First-principles data

Calculations on a neutral As atom on Ge's site in Cl-terminated Ge(110) (A = 1.36 nm² per surface cell) with HSE06-D3(BJ)//r2SCAN+rVV10 (remark: r2SCAN+rVV10 missed its lab check; includes the strain of a crowded layer; its electronic state is in doubt) yield a ΔE$_{seg}$ from layer 6 to layer 2, negative when the atom prefers layer 2 of 0.00 eV and a 6th-to-3rd-layer segregation energy, negative when segregation is favoured of -0.06 eV.